First-principles data

| Formula | Case | Theory | Calculated E$_{gap}$ (thin slab, incl. surface states, before reaction) [eV] | E$_{HOMO}$ (slab, vs. vacuum, before reaction) [eV] | Slab ε$_{LUMO}$ referenced to the vacuum level (before reaction) [eV] | Calculated HOMO–LUMO gap of the thin slab after reaction (including surface states, any gaseous by-product removed) [eV] | Slab HOMO energy vs. vacuum after reaction (any gas-phase product removed) [eV] | Position of the reacted slab's lowest empty electronic state relative to E$_{vac}$ after release of any product gas [eV] |
|---|---|---|---|---|---|---|---|---|
| α-quartz SiO2(0001) with 9.7 geminal silanols per nm² | reaction O-H* + WF6 → O-WF5* + HF (first ligand exchange), in-plane supercell area of 1.44 nm² | HSE06-D3(BJ)//r²SCAN+rVV10 | 7.64 | -9.30 | -1.66 | 4.43 | -9.39 | -4.96 |